Simulation summary

Formula, Space group, System, Functional, Remark, Result
Cu4PtAl5, P4/mmm, -, DFT (PBEsol), -, mean atomic volume 13.3 Å^3/atom
Ca2AuP, Fm-3m, -, vdW-DF3-opt2, -, mean atomic volume 22.2 Å^3/atom
CaBaTi2O6, Amm2, -, DFT-LDA, -, transverse acoustic velocity vT in polycrystalline form 3.698 km/s; Debye temperature (elastic) 535.7 K
Au3Ag, Cmmm, -, MACE-MPA-0 (machine-learned potential), -, formation enthalpy -0.04 eV/atom
TiSiC2, Pmc2_1, -, DFT-LDA, -, hole effective mass (harmonic mean over directions) 0.550 m0
Y4SnN2S, P-6m2, -, PET-MAD-S 1.6 (machine-learned potential), -, Hill shear modulus 69.03 GPa; Hill-averaged Young's modulus 168.8 GPa; c11 181.7 GPa; c12 60.37 GPa; c13 55.35 GPa; c33 209.3 GPa
KNaMg2As2, P4mm, -, DFT (r2SCAN), doubtful, hole effective mass (harmonic mean over directions) 0.411 m0
KMoCl6, R-3, -, PET-OMat-S (machine-learned potential), -, Hill shear modulus 2.95 GPa; Hill-averaged Young's modulus 7.62 GPa; c11 10.75 GPa; c12 3.43 GPa; c13 3.61 GPa; c33 12.12 GPa
SrZnPtO4, P2/m, -, DFT-LDA, doubtful: it includes the strain energy of another functional's geometry, excess enthalpy over a mechanical mixture of Cmmm Zn2PtO4 and Cmmm Sr2PtO4 -39.60 meV per atom
TiPtAl2, P4/mmm, -, PET-OMAD-S (machine-learned potential), -, Hill shear modulus 62.67 GPa; Hill-averaged Young's modulus 164.3 GPa; c11 203.5 GPa; c12 122.2 GPa; c13 113.5 GPa; c33 200.4 GPa
TiCu2, P6/mmm, -, DFT-LDA, -, mean atomic volume 12.4 Å^3/atom
LuCu2GaS4, I-4, -, SCAN, -, computed smallest direct gap 1.649 eV
Ag2HgCl2Br2, C2, -, DFT (PBEsol), without LO-TO splitting, highest-frequency Γ mode without LO–TO splitting 222 cm-1
MnCuP4, P2/m, -, SevenNet-l3i5 (machine-learned potential), -, incompressibility 125 GPa
HfTiMo2N4, P2/m, -, PET-MAD-S 1.6 (machine-learned potential), -, Hill shear modulus 170.9 GPa; Hill-averaged Young's modulus 423.9 GPa; isotropic Poisson ratio (VRH) 0.240; isotropic aggregate VP 7.282 km/s; transverse acoustic velocity vT in polycrystalline form 4.257 km/s; Debye temperature (elastic) 643.0 K
Ba3Bi2Se6, R-3m, -, DD-r²SCANH, -, computed band gap 1.19 eV
La3SbAs2, Immm, -, DFT (r2SCAN), -, length of lattice vector a 4.456 Å; length of lattice vector b 6.343 Å; c 13.43 Å; ρ 6.023 g/cm³; average nearest-neighbor distance ⟨dNN⟩ 3.109 Å; mean interatomic distance between arsenic and its 6 nearest neighbouring atoms 3.135 Å
MgZn2S2Se, I-4m2, -, PET-MAD-S 1.6 (machine-learned potential), -, lowest q = 0 optical phonon frequency ν_opt (minus sign if imaginary) 77.13 cm-1; mean κ_lat (T = 300 K) 14.87 W m⁻¹ K⁻¹; phonon thermal conductivity perpendicular to the c-axis at 300 K 16.56 W m⁻¹ K⁻¹; orientation-averaged phonon thermal conductivity at 300 K for isotopically pure material 15.46 W m⁻¹ K⁻¹
V6CoSe2, P-62m, -, MACE-MPA-0 (machine-learned potential), -, incompressibility 154 GPa
RuSi, Pnma, -, r²SCAN+SOC, -, mean atomic volume 13.4 Å^3/atom
In2Si, I4/mcm, -, r²SCAN+D3(BJ)-ATM, -, computed band gap 0.00 eV
Cd4SnSe5, I4/mmm, +2% axial strain along [110] at fixed cross-section, DFT (r2SCAN), without LO-TO splitting, highest-frequency Γ mode without LO–TO splitting 164 cm-1
Cs2MgI2Cl2, I4/mmm, -1.5% uniaxial deformation along [100], DFT (PBEsol), -, static dielectric constant 9.0
Sc3Co2Zn, P4/mmm, -, hybrid DFT (HSE06), -, computed band gap 0.00 eV
Fr4Na4Te3Se, I4mm, +3% axial strain along [110] at fixed cross-section, HISS, -, lowest q = 0 optical phonon frequency ν_opt (minus sign if imaginary) 25.26 cm-1
CsRbK2S2, P4mm, -, r²SCAN+D3(BJ), -, me* 0.33 m0
CdIr2Sn2, P-3m1, -, hybrid DFT (HSE06), without LO-TO splitting, highest-frequency Γ mode without LO–TO splitting 196 cm-1
MgCd3Se2Te2, Amm2, -, PET-MAD-S 1.6 (machine-learned potential), -, formation enthalpy -0.81 eV/atom
Al4LaY, F-43m, -, mBEEF, -, formation enthalpy -0.54 eV/atom
Ga3Al3P4As2, Pmm2, -, DFT (PBEsol), -, mean atomic volume 21.1 Å^3/atom
ZrNbP2, R3m, -, DFT (r2SCAN), -, formation enthalpy -1.20 eV/atom
RuCuAl2, P6_3mc, -, DFT (PBEsol), -, Hill shear modulus 55.76 GPa; Hill-averaged Young's modulus 148.6 GPa; c11 255.3 GPa; c12 101.7 GPa; c13 90.59 GPa; c33 253.0 GPa